DFT results

Calculations on ScP (P63/mmc) (started as wurtzite) with hybrid DFT (HSE06) (remark: doubtful: it includes the strain energy of another functional's geometry) yield a relative energy E_rel vs. the NiAs-type polymorph of 121.7 meV/atom.